Calculated properties

Calculations on SrSi$_2$ in #164 with PBE yield a density of states within about 0.2 eV of the Fermi energy of 0.202 states/eV per atom and an average electron speed at the Fermi level of 6.224 10⁵ m/s.